DFT results

According to revPBE, HfGeO4 (space group P-4m2) has a calculated band gap of 1.18 eV.
At the PBE0 level, ordered CdS0.5Se0.5 (space group Cm) (+0.5% equibiaxial strain in (100)) shows a calculated band gap of 2.34 eV.
According to HSE06@PBE, InOBr (space group Pmmn) (+1.5% axial strain in the [010] direction) has a calculated band gap of 2.98 eV.
According to DFT (PBE), ZrSiC2 (space group Cm) (-3% axial strain in the [001] direction) has a calculated band gap of 0.15 eV.
According to DFT (PBE), Ta2V2CN3 (space group C2/m) has a calculated band gap of 0.00 eV.
At the DFT (PBEsol) level, SiGe5N8 (space group Pm) (-1.5% uniaxial strain along [010]) shows a calculated band gap of 2.53 eV.
According to rSCAN, TiNbGe2Si2 (space group C2) has a calculated band gap of 0.00 eV.
According to DFT (PBEsol), PtCoNiSi6 (space group I4mm) has a calculated band gap of 0.00 eV.